Calculated properties

Crystal	System	Theory	Remark	Vertical ionization energy from occupied level 19 (counted from the HOMO, degenerate levels as one) [eV]	Vertical ionization energy from occupied level 20 (counted from the HOMO, degenerate levels as one) [eV]	Vertical ionization energy from occupied level 21 (counted from the HOMO, degenerate levels as one) [eV]	Vertical ionization energy from occupied level 22 (counted from the HOMO, degenerate levels as one) [eV]	Vertical ionization energy from occupied level 23 (counted from the HOMO, degenerate levels as one) [eV]	Vertical ionization energy from occupied level 24 (counted from the HOMO, degenerate levels as one) [eV]
gaseous Ni(MeCp)2	name: bis(methylcyclopentadienyl)nickel	G0W0@ωB97X-D3(BJ)//ωB97X-D3(BJ)	not checked against measurements	13.5	14.3	14.4	14.5	16.5	16.6